A Cl_Br center (4-fold site) in YbBr2 [Pbca, #61] (1 in 16) was studied in DSH (remark: 4f levels left out), where its calculated widest gap near the Fermi level equals 6.518 eV and its calculated gap between filled and empty levels equals 6.518 eV.

Within TM, the (100) surface of LaPtGe3 [I4mm, #107] (9.0 Å film) (remark: doubtful) is found to have a density of states within about 0.2 eV of the Fermi level of 0.293 states/eV per atom.